Calculated properties

## LuMoO4(IO3) (space group P3)
r²SCAN+D4 results
formation energy from the elements: -2.0 eV/atom

## tetragonal YOF
r2SCAN meta-GGA results
magnetization M: 0.0 Bohr magnetons per atom